Relaxed structures from a DFT study of an O vacancy holding one H in amorphous In-Ge oxide (In:Ge = 5:1)

They can include metastable forms and reference structures, such as a clean host or a free molecule. Learned potentials proposed many of the starting structures, and made any amorphous part.

A periodic cell (Ge10HIn50O94, charge +1), relaxed in r2SCAN:
155
Lattice="12.7206 0 0 0 12.7206 0 0 0 12.7206" pbc="T T T"
In 6.024 6.349 0.337
O 8.127 6.983 0.251
O 9.643 4.532 0.432
O 6.703 4.345 0.586
O 4.734 11.666 0.684
Ge 9.964 12.102 0.73
In 0.379 11.845 0.837
O 11.698 6.855 0.886
O 0.669 9.618 0.859
In 6.784 12.386 0.909
Ge 9.973 2.779 0.993
O 5.791 8.364 0.979
In 11.296 8.975 1.067
O 0.519 1.196 1.151
In 7.87 9.023 1.165
O 10.347 0.929 1.488
O 1.288 4.284 1.591
In 9.693 6.229 1.632
O 8.379 2.451 1.706
O 11.169 11.074 1.689
In 3.097 5.378 1.817
O 8.579 11.366 1.791
O 4.09 3.437 1.874
O 3.107 0.601 2.095
O 11.269 3.262 2.09
Ge 7.456 3.886 2.1
O 9.52 8.274 2.235
O 5.389 6.112 2.387
O 2.792 7.309 2.611
O 3.754 9.84 2.564
In 11.992 1.397 2.766
In 1.731 9.222 2.767
O 8.408 5.123 2.93
In 4.956 8.149 2.948
In 4.26 11.807 2.913
O 0.853 11.428 3.002
O 6.246 12.501 3.024
O 12.212 8.805 3.145
In 2.867 2.459 3.163
In 12.687 4.421 3.199
O 6.35 3.279 3.333
O 7.145 9.1 3.359
O 10.578 6.455 3.762
In 7.922 11.023 3.794
O 0.82 2.448 3.875
In 11.578 10.872 3.894
O 3.076 4.679 3.973
In 5.177 4.906 4.032
O 0.515 6.189 4.171
O 11.359 0.264 4.343
Ge 11.987 7.423 4.258
In 8.805 8.027 4.325
In 6.978 1.545 4.385
O 9.791 9.965 4.584
In 2.567 6.677 4.718
In 1.565 12.521 4.657
O 3.193 1.262 4.832
O 8.762 2.716 4.803
O 11.481 3.903 4.832
O 4.746 7.161 4.817
O 1.677 8.578 4.808
In 9.529 4.652 4.885
O 3.262 11.3 4.862
O 8.157 12.647 4.908
In 9.756 1.035 5.62
O 8.568 6.401 5.644
O 5.67 10.573 5.692
O 0.145 11.079 5.674
O 11.676 8.127 5.843
O 5.681 1.955 5.943
In 0.012 2.565 5.882
O 5.726 4.843 6.001
Ge 4.051 10.914 6.35
O 1.123 0.812 6.445
O 8.124 9.101 6.392
In 0.722 9.238 6.496
O 3.026 6.186 6.718
In 5.063 6.745 6.843
In 3.336 1.434 6.907
In 10.191 9.579 6.889
O 10.182 11.714 6.888
O 11.229 1.643 7.002
Ge 5.826 3.359 6.957
Ge 6.704 9.89 6.972
O 2.931 9.739 7.14
O 8.339 1.32 7.234
In 12.165 12.412 7.226
O 10.013 4.622 7.338
O 0.41 3.994 7.351
O 5.51 8.785 7.604
O 4.162 12.206 7.552
O 4.296 3.143 7.81
In 8.655 6.457 7.77
O 7.134 3.767 8.034
Ge 11.61 4.454 8.14
O 12.002 9.857 8.085
In 1.71 5.664 8.164
O 1.259 7.946 8.217
O 6.964 11.15 8.168
O 6.553 6.472 8.31
O 10.017 7.943 8.271
In 8.726 12.341 8.293
In 9.034 2.813 8.432
O 12.371 5.918 8.732
Ge 2.672 8.955 8.746
O 2.341 1.64 8.751
O 3.731 7.659 9.249
In 11.91 7.891 9.186
O 12.484 12.478 9.322
O 10.99 3.41 9.438
In 5.253 11.946 9.464
In 5.873 8.185 9.644
O 9.572 10.887 9.551
O 9.445 1.031 9.742
O 2.641 4.936 9.835
O 2.08 10.176 9.807
In 3.461 2.974 9.869
In 6.693 4.872 9.891
O 8.693 5.831 9.897
H 6.755 0.24 10.018
In 1.736 0.176 10.126
O 7.767 8.746 10.206
In 11.528 10.825 10.152
O 5.156 10.077 10.338
O 8.214 3.403 10.411
O 3.834 0.225 10.588
In 11.326 1.24 10.646
O 5.302 3.504 10.656
O 12.247 9.094 10.912
O 0.525 1.723 11.041
O 5.684 6.52 10.953
O 11 6.566 10.993
In 10.043 4.445 11.083
In 3.32 6.497 11.106
In 9.081 7.506 11.146
In 8.304 10.546 11.098
In 7.937 1.582 11.306
O 1.152 6.969 11.585
In 1.514 9.289 11.691
O 12.316 4.457 11.94
O 10.098 2.342 11.999
O 1.789 11.757 12.035
O 11.278 12.066 12.03
O 2.999 2.425 12.06
Ge 12.394 6.194 12.092
O 3.351 8.444 12.07
O 8.625 12.476 12.236
O 9.646 9.316 12.356
In 4.856 9.811 12.433
O 6.263 1.414 12.593
O 6.917 10.45 12.603
In 3.397 0.382 12.691
In 0.956 2.941 12.676
In 4.953 3.23 12.715
O 4.022 5.394 12.694

A periodic cell (Ge10HIn50O94, charge +1), relaxed in HSE06:
155
Lattice="12.7206 0 0 0 12.7206 0 0 0 12.7206" pbc="T T T"
In 6.011 6.345 0.338
O 8.113 6.977 0.267
O 9.652 4.539 0.429
O 6.684 4.345 0.593
O 4.73 11.641 0.667
Ge 9.964 12.113 0.735
In 0.378 11.842 0.849
O 11.675 6.871 0.866
O 0.666 9.618 0.853
In 6.778 12.368 0.895
Ge 9.972 2.792 0.998
O 5.78 8.357 0.986
In 11.286 8.98 1.089
O 0.521 1.19 1.167
In 7.86 9.003 1.178
O 10.35 0.941 1.479
O 1.279 4.297 1.584
In 9.692 6.231 1.633
O 8.387 2.477 1.718
O 11.176 11.083 1.686
In 3.094 5.362 1.818
O 8.592 11.381 1.78
O 4.059 3.416 1.852
O 3.139 0.59 2.104
O 11.275 3.264 2.083
Ge 7.454 3.902 2.096
O 9.512 8.263 2.243
O 5.391 6.106 2.39
O 2.793 7.298 2.61
O 3.745 9.831 2.601
In 11.99 1.408 2.764
In 1.729 9.211 2.769
O 8.412 5.128 2.921
In 4.928 8.129 2.937
In 4.275 11.786 2.905
O 0.857 11.429 3.017
O 6.25 12.478 3.001
O 12.225 8.803 3.14
In 2.878 2.442 3.173
In 12.692 4.423 3.195
O 6.35 3.299 3.327
O 7.167 9.127 3.356
O 10.598 6.451 3.744
In 7.949 11.043 3.77
O 0.822 2.462 3.868
In 11.596 10.888 3.896
O 3.097 4.685 3.96
In 5.183 4.921 4.042
O 0.523 6.191 4.159
Ge 11.995 7.42 4.245
O 11.361 0.273 4.33
In 8.804 8.053 4.325
In 7.007 1.576 4.369
O 9.816 9.977 4.569
In 2.57 6.673 4.715
In 1.571 12.517 4.673
O 8.777 2.739 4.815
O 11.488 3.915 4.822
O 4.748 7.154 4.816
O 1.689 8.574 4.808
O 8.187 12.682 4.848
O 3.162 1.291 4.863
In 9.543 4.669 4.875
O 3.277 11.332 4.879
In 9.76 1.05 5.619
O 8.596 6.424 5.632
O 5.654 10.577 5.726
O 0.149 11.086 5.688
O 11.691 8.136 5.819
O 5.721 1.965 5.916
In 0.013 2.577 5.87
O 5.709 4.837 6.01
O 1.114 0.82 6.447
O 8.133 9.154 6.363
Ge 4.046 10.931 6.367
In 0.726 9.238 6.484
O 3.025 6.181 6.713
In 5.061 6.741 6.843
In 3.3 1.426 6.934
Ge 5.825 3.346 6.948
In 10.2 9.582 6.864
O 10.192 11.707 6.913
O 11.243 1.64 6.97
Ge 6.709 9.898 6.976
O 8.378 1.309 7.246
O 2.94 9.757 7.165
In 12.163 12.43 7.228
O 0.387 4.004 7.343
O 10.004 4.633 7.332
O 5.551 8.76 7.604
O 4.16 12.22 7.564
O 4.306 3.1 7.801
In 8.658 6.451 7.764
O 7.117 3.742 8.043
Ge 11.593 4.465 8.134
In 1.697 5.672 8.148
O 12 9.834 8.071
O 1.265 7.942 8.19
O 10.011 7.94 8.227
O 6.971 11.152 8.169
O 6.561 6.454 8.299
In 8.734 12.332 8.308
In 9.02 2.812 8.446
O 12.364 5.927 8.712
Ge 2.667 8.938 8.749
O 2.337 1.666 8.783
O 3.742 7.661 9.244
In 11.89 7.89 9.153
O 12.489 12.471 9.323
O 10.962 3.432 9.424
In 5.242 11.939 9.481
In 5.894 8.177 9.638
O 9.582 10.906 9.589
O 9.436 1.032 9.754
O 2.647 4.964 9.809
O 2.071 10.114 9.843
In 3.46 3.011 9.861
In 6.695 4.868 9.886
O 8.685 5.825 9.9
H 6.739 0.227 10.018
In 11.547 10.812 10.124
In 1.713 0.236 10.167
O 7.781 8.731 10.23
O 5.183 10.064 10.338
O 8.202 3.393 10.415
O 3.81 0.187 10.597
In 11.293 1.195 10.695
O 5.281 3.533 10.664
O 12.233 9.076 10.875
O 5.693 6.521 10.951
O 10.985 6.546 10.989
O 0.471 1.738 11.06
In 10.035 4.435 11.08
In 3.332 6.5 11.101
In 8.333 10.519 11.128
In 9.07 7.479 11.172
In 7.94 1.577 11.314
O 1.141 6.957 11.597
In 1.489 9.223 11.695
O 12.319 4.46 11.949
O 10.08 2.348 12.007
O 2.988 2.408 12.047
O 1.764 11.804 12.047
O 11.263 12.058 12.031
Ge 12.375 6.192 12.088
O 3.352 8.438 12.065
O 8.623 12.471 12.239
O 9.645 9.284 12.38
In 4.866 9.794 12.415
O 6.275 1.409 12.595
O 6.931 10.43 12.616
In 3.391 0.364 12.696
In 0.952 2.937 12.688
In 4.945 3.22 12.713
O 4.016 5.407 12.699

A periodic cell (Ge10In50O95), relaxed in r2SCAN:
155
Lattice="12.7206 0 0 0 12.7206 0 0 0 12.7206" pbc="T T T"
In 4.953 3.248 0.01
O 8.137 7.014 0.224
In 6.027 6.374 0.327
O 9.636 4.552 0.441
O 6.701 4.376 0.574
O 4.712 11.67 0.686
Ge 9.949 12.11 0.747
In 0.385 11.88 0.845
O 11.707 6.882 0.877
O 0.666 9.649 0.85
In 6.778 12.418 0.922
Ge 9.972 2.787 0.983
O 5.798 8.372 0.976
In 11.287 9.002 1.047
In 7.905 9.061 1.119
O 0.472 1.226 1.172
O 10.323 0.943 1.507
In 9.691 6.257 1.616
O 8.366 2.463 1.673
O 1.341 4.165 1.683
O 11.162 11.093 1.704
In 3.091 5.398 1.823
O 8.569 11.361 1.822
O 4.123 3.473 1.915
O 3.087 0.642 2.046
O 11.216 3.286 2.144
Ge 7.464 3.903 2.079
O 9.514 8.291 2.24
O 5.376 6.122 2.379
O 2.775 7.326 2.599
O 3.751 9.848 2.573
In 11.933 1.403 2.792
In 1.722 9.24 2.76
O 8.406 5.137 2.919
In 4.215 11.838 2.886
In 4.976 8.165 2.953
O 0.836 11.454 3.003
O 6.21 12.523 3.019
In 2.783 2.49 3.108
O 12.201 8.818 3.137
In 12.665 4.412 3.231
O 6.379 3.287 3.325
O 7.132 9.083 3.355
O 10.572 6.447 3.735
In 7.895 11.005 3.796
O 0.758 2.413 3.917
In 11.548 10.872 3.894
O 3.043 4.698 3.98
In 5.146 4.868 3.996
O 0.51 6.205 4.136
Ge 11.968 7.426 4.239
In 8.793 8.012 4.324
O 11.306 0.256 4.362
In 6.968 1.539 4.363
O 9.766 9.965 4.607
In 2.557 6.697 4.71
In 1.498 12.571 4.667
O 3.129 1.318 4.815
O 8.773 2.678 4.796
O 4.73 7.15 4.804
O 1.664 8.596 4.803
O 3.202 11.352 4.824
O 11.479 3.942 4.888
In 9.508 4.628 4.864
O 8.094 12.62 4.928
O 8.567 6.369 5.638
O 5.572 10.461 5.585
In 9.703 0.974 5.677
O 0.101 11.095 5.67
O 11.643 8.111 5.826
O 5.666 1.953 5.919
In 12.683 2.556 5.932
O 5.714 4.815 5.97
O 8.074 9.02 6.341
Ge 4.002 10.914 6.286
O 1.072 0.802 6.484
In 0.666 9.246 6.474
O 3.006 6.186 6.713
In 5.054 6.695 6.819
In 3.319 1.455 6.884
Ge 5.846 3.342 6.95
In 10.108 9.615 6.922
Ge 6.627 9.806 6.867
O 10.094 11.744 6.928
O 11.181 1.639 7.042
O 2.898 9.754 7.107
O 8.277 1.334 7.255
In 12.103 12.376 7.275
O 0.399 4.003 7.382
O 10.004 4.627 7.365
O 4.146 12.211 7.48
O 5.455 8.715 7.561
O 4.318 3.133 7.814
In 8.645 6.431 7.77
O 7.154 3.777 8.018
O 11.956 9.876 8.043
O 6.872 11.082 8.006
Ge 11.605 4.497 8.16
In 1.701 5.689 8.173
O 1.24 7.981 8.201
O 6.542 6.447 8.305
O 9.971 7.952 8.288
In 9.074 2.796 8.434
In 8.577 12.364 8.374
O 2.338 1.641 8.737
O 12.362 5.979 8.703
Ge 2.659 8.975 8.717
In 11.894 7.953 9.166
O 3.692 7.671 9.251
In 5.212 11.888 9.384
O 12.472 12.433 9.36
O 11.014 3.471 9.475
O 9.503 10.836 9.527
In 5.853 8.159 9.617
O 9.554 1.058 9.709
O 2.635 4.942 9.832
O 2.121 10.221 9.78
In 3.454 2.974 9.865
In 6.693 4.857 9.896
O 8.665 5.854 9.932
In 1.738 0.139 10.091
O 7.073 12.572 10.079
O 7.703 8.783 10.236
O 5.183 10.055 10.343
In 11.383 10.867 10.265
O 8.201 3.366 10.414
O 3.843 0.219 10.531
In 11.371 1.296 10.637
O 5.293 3.504 10.658
O 5.65 6.511 10.945
O 12.261 9.145 10.882
In 8.002 10.732 10.94
O 0.579 1.725 11.031
O 10.994 6.581 10.984
In 9.991 4.464 11.095
In 3.299 6.517 11.11
In 9.097 7.606 11.121
In 7.862 1.497 11.219
O 1.144 7.011 11.555
In 1.517 9.354 11.671
O 10.179 2.393 12.001
O 12.369 4.49 11.982
O 1.799 11.77 12.034
O 3.014 2.44 12.065
Ge 12.393 6.228 12.075
O 3.333 8.471 12.075
O 11.288 12.105 12.068
O 9.67 9.367 12.345
O 8.63 12.52 12.301
In 4.855 9.814 12.443
In 3.443 0.399 12.639
O 6.201 1.427 12.605
O 6.897 10.483 12.646
In 0.963 2.937 12.68
O 3.996 5.405 12.695

A periodic cell (Ge10HIn50O94, net moment 1 μB), relaxed in r2SCAN:
155
Lattice="12.7206 0 0 0 12.7206 0 0 0 12.7206" pbc="T T T"
O 6.944 10.437 0.14
O 9.74 4.56 0.26
O 8.128 6.905 0.301
In 6.004 6.309 0.358
O 6.682 4.312 0.553
O 4.788 11.753 0.711
Ge 10.176 2.836 0.825
O 11.688 6.885 0.799
O 0.649 9.658 0.857
In 0.401 11.9 0.937
Ge 9.985 12.068 0.947
O 5.779 8.298 0.963
In 6.831 12.444 1.002
In 11.307 8.983 1.132
In 7.912 8.922 1.214
O 0.5 1.256 1.272
O 8.499 2.402 1.3
O 10.445 0.972 1.489
In 9.764 6.138 1.632
O 1.357 4.026 1.779
In 3.01 5.358 1.787
O 4.184 3.435 1.907
O 3.06 0.602 2.032
Ge 7.58 3.733 1.95
O 11.07 10.983 1.962
O 8.565 11.589 2.029
O 11.291 3.334 2.072
O 5.445 6.12 2.446
O 9.486 8.099 2.413
O 3.74 9.873 2.402
O 2.788 7.298 2.54
In 1.721 9.225 2.711
In 11.88 1.461 2.916
O 8.525 4.896 2.857
In 4.941 8.172 2.91
In 4.24 11.842 2.892
In 2.678 2.459 3.004
O 0.839 11.437 3.004
O 12.223 8.692 3.123
O 6.209 12.54 3.144
O 6.52 3.027 3.177
In 12.629 4.406 3.342
O 7.096 9.191 3.335
O 10.898 6.035 3.563
In 5.156 4.53 3.689
O 3.087 4.698 3.938
In 7.829 11.102 3.92
O 0.781 2.336 4.004
In 11.513 10.899 3.997
Ge 12.022 7.288 4.196
O 0.621 6.106 4.329
In 8.637 8.1 4.367
O 11.261 0.313 4.518
In 6.941 1.498 4.567
In 1.571 12.552 4.608
O 3.189 1.281 4.726
In 2.673 6.696 4.688
O 1.707 8.569 4.723
O 9.72 9.972 4.68
O 3.276 11.297 4.786
O 11.392 3.576 4.862
In 9.537 4.579 4.924
O 4.645 7.625 4.865
O 8.691 2.659 5.043
O 8.09 12.631 5.188
O 8.549 6.403 5.519
O 0.2 11.026 5.581
O 5.62 4.981 5.694
O 11.611 8.005 5.74
O 5.706 10.604 5.67
In 9.711 1.057 5.959
O 5.544 2.077 6.01
In 12.717 2.432 6.036
Ge 4.053 10.903 6.276
O 8.038 9.026 6.443
In 0.701 9.124 6.383
O 1.166 0.693 6.483
O 3.105 6.309 6.724
In 5.136 6.908 6.706
In 3.288 1.417 6.83
Ge 5.399 3.642 6.789
In 10.149 9.536 6.847
O 10.166 11.693 6.949
Ge 6.682 9.94 6.998
O 10.122 4.97 7.118
O 2.925 9.754 7.053
O 0.394 4.067 7.29
In 12.24 12.117 7.269
O 11.368 1.453 7.351
O 4.172 12.199 7.476
O 8.298 1.241 7.629
O 3.844 3.406 7.56
In 8.68 6.488 7.709
O 5.45 8.903 7.674
O 12.025 9.851 7.834
O 6.652 3.862 7.996
Ge 11.599 4.696 7.998
In 1.749 5.736 8.108
O 6.574 6.554 8.215
O 1.295 8.051 8.22
O 6.973 11.182 8.185
O 9.995 7.975 8.274
In 8.868 12.217 8.504
O 12.425 6.13 8.569
O 2.418 1.542 8.747
Ge 2.691 9.052 8.692
In 6.902 2.014 8.9
In 11.913 8.087 9.183
O 3.719 7.777 9.314
O 12.555 12.347 9.334
O 11.145 3.684 9.366
In 5.255 11.967 9.409
In 11.597 1.654 9.716
In 5.832 8.19 9.668
O 9.456 10.573 9.659
O 2.597 5.023 9.838
O 2.254 10.339 9.76
In 3.282 3.04 9.853
In 6.616 4.958 9.872
O 8.598 5.79 9.924
O 9.88 0.543 10.037
In 1.782 0.035 10.094
O 8.036 3.147 10.361
O 7.693 8.616 10.378
H 7.149 12.366 10.355
O 5.245 3.428 10.505
O 5.466 10.177 10.496
In 11.198 11.191 10.524
O 3.877 0.166 10.603
O 12.246 9.391 10.785
O 0.59 1.743 10.883
In 9.881 4.372 10.873
O 5.605 6.495 10.949
O 11.021 6.592 10.876
In 7.846 10.584 11.012
In 3.234 6.597 11.144
In 9.145 7.516 11.233
In 8.398 1.47 11.531
O 1.099 7.126 11.488
In 1.47 9.46 11.636
O 10.364 2.392 11.843
O 12.528 4.523 11.967
Ge 12.389 6.242 12.006
O 3.308 8.58 12.047
O 3.014 2.436 12.071
O 1.787 11.776 12.075
O 11.359 11.877 12.432
O 8.71 12.342 12.389
O 6.371 1.391 12.534
O 9.646 9.234 12.525
In 0.89 2.857 12.648
In 5.008 3.138 12.649
In 4.85 9.845 12.573
In 3.412 0.379 12.664
O 3.967 5.401 12.685

A periodic cell (Ge10HIn50O94, net moment 1 μB), relaxed in HSE06:
155
Lattice="12.7206 0 0 0 12.7206 0 0 0 12.7206" pbc="T T T"
In 5.997 6.334 0.344
O 8.107 6.96 0.288
O 9.627 4.518 0.426
O 6.662 4.33 0.593
O 4.722 11.649 0.675
Ge 9.954 12.11 0.742
O 11.652 6.875 0.835
O 0.654 9.614 0.861
In 0.36 11.842 0.859
In 6.766 12.374 0.901
Ge 9.953 2.77 0.998
O 5.772 8.345 0.982
In 11.28 8.963 1.109
O 0.506 1.193 1.173
In 7.856 8.979 1.203
O 10.348 0.933 1.487
O 1.219 4.326 1.607
In 9.69 6.194 1.648
O 8.361 2.447 1.706
O 11.157 11.065 1.696
O 4.012 3.411 1.835
In 3.055 5.352 1.827
O 8.58 11.398 1.793
O 3.117 0.589 2.112
O 11.237 3.258 2.096
Ge 7.43 3.872 2.093
O 9.483 8.2 2.334
O 5.404 6.111 2.399
O 2.788 7.293 2.618
O 3.736 9.832 2.588
In 11.987 1.424 2.784
In 1.721 9.212 2.771
O 8.386 5.092 2.927
In 4.916 8.132 2.934
In 4.261 11.79 2.908
O 0.84 11.415 3.018
O 6.234 12.498 3.011
O 12.215 8.756 3.137
In 2.855 2.45 3.187
In 12.602 4.471 3.221
O 6.313 3.271 3.316
O 7.108 9.168 3.348
O 10.808 6.193 3.577
In 7.917 11.082 3.767
O 0.813 2.475 3.877
In 11.57 10.886 3.898
O 3.119 4.683 3.97
In 5.192 4.925 4.043
Ge 11.999 7.356 4.222
O 11.335 0.272 4.333
O 0.569 6.16 4.274
In 6.967 1.566 4.391
In 8.693 8.117 4.364
O 9.777 10.003 4.577
In 2.591 6.677 4.731
In 1.562 12.506 4.67
O 8.734 2.726 4.818
In 9.54 4.635 4.841
O 4.763 7.165 4.827
O 1.708 8.587 4.81
O 3.153 1.286 4.867
O 11.456 3.828 4.855
O 3.271 11.328 4.879
O 8.152 12.683 4.896
In 9.748 1.057 5.625
O 8.69 6.435 5.592
O 5.643 10.576 5.731
O 0.123 11.064 5.678
O 11.639 8.091 5.775
O 5.688 1.962 5.947
In 0.022 2.544 5.887
O 5.741 4.844 6.008
O 8.1 9.123 6.37
Ge 4.03 10.927 6.373
O 1.114 0.786 6.458
In 0.693 9.207 6.466
O 3.04 6.177 6.729
In 3.304 1.425 6.935
In 5.064 6.743 6.855
In 10.186 9.567 6.853
O 10.175 11.687 6.925
O 11.238 1.613 6.987
Ge 5.804 3.357 6.96
Ge 6.689 9.9 6.987
O 2.925 9.751 7.163
In 12.151 12.402 7.23
O 8.367 1.306 7.257
O 9.985 4.613 7.346
O 0.387 3.981 7.356
O 5.534 8.765 7.623
O 4.157 12.216 7.57
O 4.271 3.14 7.796
In 8.669 6.434 7.757
O 7.095 3.731 8.061
Ge 11.585 4.445 8.133
In 1.687 5.662 8.142
O 11.989 9.813 8.056
O 1.253 7.929 8.185
O 9.999 7.936 8.221
O 6.966 11.148 8.178
O 6.577 6.458 8.295
In 8.729 12.325 8.316
In 9.008 2.806 8.455
O 12.348 5.92 8.689
Ge 2.649 8.932 8.743
O 2.338 1.658 8.784
In 11.875 7.88 9.16
O 3.733 7.667 9.257
O 12.479 12.461 9.328
O 10.961 3.414 9.43
In 5.232 11.94 9.49
O 9.566 10.896 9.61
In 5.889 8.178 9.653
O 9.426 1.023 9.76
O 2.623 4.968 9.819
O 2.059 10.116 9.834
In 3.436 3.022 9.864
In 6.69 4.865 9.895
O 8.681 5.813 9.91
H 6.718 0.253 10.006
In 11.533 10.808 10.132
In 1.703 0.229 10.167
O 7.778 8.717 10.255
O 8.192 3.384 10.421
O 5.201 10.07 10.358
O 3.794 0.171 10.61
In 11.289 1.192 10.691
O 5.263 3.534 10.663
O 12.223 9.075 10.879
O 5.686 6.513 10.953
O 10.984 6.551 10.963
O 0.466 1.735 11.067
In 10.031 4.422 11.083
In 3.313 6.508 11.11
In 9.063 7.459 11.194
In 8.323 10.505 11.154
In 7.921 1.565 11.31
O 1.136 6.962 11.589
In 1.482 9.247 11.698
O 12.304 4.463 11.94
O 10.074 2.333 12.008
O 2.966 2.41 12.044
O 11.253 12.051 12.042
Ge 12.369 6.197 12.072
O 3.34 8.45 12.069
O 1.747 11.79 12.054
O 8.61 12.467 12.244
O 9.62 9.265 12.433
In 4.859 9.797 12.432
O 6.254 1.407 12.592
O 6.926 10.425 12.647
In 3.368 0.364 12.706
In 0.934 2.944 12.703
In 4.922 3.214 12.709
O 3.996 5.417 12.711

A periodic cell (Ge10HIn50O94, charge -1), relaxed in r2SCAN:
155
Lattice="12.7206 0 0 0 12.7206 0 0 0 12.7206" pbc="T T T"
O 3.962 5.446 0.015
In 4.831 3.357 0.089
O 8.138 6.997 0.253
O 9.552 4.516 0.396
In 6.025 6.391 0.353
O 6.649 4.371 0.586
O 4.783 11.632 0.716
Ge 9.963 12.077 0.722
In 6.861 12.459 0.82
Ge 9.944 2.732 0.903
O 11.706 6.866 0.854
O 0.691 9.624 0.869
In 0.43 11.882 0.867
O 5.806 8.386 0.975
In 11.325 8.98 1.073
O 0.43 1.225 1.192
In 7.913 9.053 1.169
O 10.325 0.926 1.45
O 8.318 2.393 1.565
In 9.684 6.199 1.609
O 11.18 11.072 1.689
O 1.292 4.115 1.794
O 8.594 11.319 1.822
In 3.014 5.43 1.873
O 3.124 0.664 2.049
O 4.081 3.549 1.999
Ge 7.473 3.846 2.045
O 11.128 3.288 2.118
O 9.508 8.197 2.324
O 5.395 6.148 2.408
O 2.769 7.355 2.612
O 3.769 9.87 2.624
In 11.856 1.439 2.811
In 1.742 9.294 2.784
O 8.433 5.049 2.91
In 4.282 11.857 2.87
In 4.982 8.191 2.954
O 0.857 11.433 3.005
O 6.275 12.579 2.962
In 2.738 2.507 3.13
In 12.476 4.586 3.142
O 12.209 8.788 3.132
O 6.38 3.244 3.295
O 7.107 9.145 3.352
O 10.848 6.175 3.541
In 7.91 11.074 3.775
In 11.552 10.878 3.9
O 0.803 2.046 3.958
O 3.057 4.734 4.037
In 5.151 4.829 3.971
Ge 12.011 7.387 4.218
O 11.17 0.214 4.303
O 0.583 6.189 4.253
In 6.943 1.524 4.384
In 8.717 8.107 4.359
O 9.753 9.994 4.594
In 1.542 12.661 4.614
In 2.608 6.73 4.748
O 3.252 1.386 4.826
O 8.755 2.642 4.82
O 11.523 3.772 4.792
O 4.757 7.214 4.823
O 1.691 8.62 4.809
O 3.226 11.412 4.813
In 9.557 4.559 4.85
O 8.023 12.6 5.029
O 8.689 6.392 5.54
O 5.568 10.481 5.583
O 0.127 11.111 5.645
In 9.685 0.941 5.712
O 11.616 8.088 5.773
In 0.054 2.522 5.916
O 5.798 4.849 5.941
O 5.707 1.984 5.984
Ge 3.999 10.954 6.285
O 8.079 9.034 6.359
O 1.175 0.784 6.508
In 0.683 9.251 6.459
O 3.08 6.191 6.737
In 5.115 6.726 6.816
In 3.415 1.482 6.894
Ge 6.641 9.864 6.863
O 10.18 11.692 6.907
O 11.242 1.611 6.972
Ge 5.888 3.401 6.971
In 10.139 9.576 6.959
O 2.917 9.768 7.102
O 10.052 4.662 7.218
In 12.175 12.402 7.244
O 8.304 1.23 7.347
O 0.421 4.016 7.327
O 4.178 12.226 7.489
O 5.508 8.743 7.574
In 8.693 6.372 7.708
O 4.359 3.231 7.842
O 7.227 3.797 8.026
O 12.028 9.79 8.022
O 6.935 11.162 7.965
Ge 11.603 4.502 8.076
In 1.725 5.699 8.147
O 10.014 7.871 8.241
O 1.295 7.954 8.194
O 6.614 6.466 8.297
In 8.758 12.227 8.427
In 9.084 2.651 8.572
O 2.414 1.648 8.739
O 12.39 5.952 8.677
Ge 2.689 8.987 8.713
In 11.918 7.905 9.172
O 3.748 7.704 9.258
O 12.625 12.379 9.302
O 10.975 3.498 9.382
O 9.713 10.586 9.447
In 5.38 12.035 9.378
O 9.797 0.898 9.584
In 5.891 8.212 9.625
O 2.655 4.992 9.834
O 2.106 10.213 9.774
In 3.397 3.03 9.877
In 6.766 4.897 9.902
O 8.733 5.779 9.93
In 1.821 0.114 10.103
H 7.523 11.932 10.073
In 11.582 10.817 10.172
O 7.755 8.722 10.284
O 5.189 10.137 10.264
O 8.136 3.232 10.464
O 3.864 0.199 10.579
In 6.609 1.69 10.595
In 11.422 1.138 10.726
O 5.314 3.496 10.674
O 5.678 6.503 10.945
O 12.326 9.083 10.896
O 0.628 1.676 11.021
O 11.041 6.571 10.957
In 8.31 10.62 11.037
In 10.02 4.383 11.077
In 3.323 6.561 11.112
In 9.122 7.515 11.152
O 1.205 7.028 11.601
In 1.578 9.394 11.702
O 10.529 2.494 12
O 12.45 4.52 11.986
O 11.352 12.02 12.036
O 2.981 2.518 12.07
Ge 12.436 6.249 12.059
O 3.403 8.502 12.053
O 1.86 11.737 12.08
O 8.682 12.494 12.279
O 9.683 9.299 12.396
In 4.938 9.849 12.372
O 5.802 1.382 12.621
O 6.965 10.455 12.62
In 3.576 0.441 12.665
In 0.907 2.9 12.691
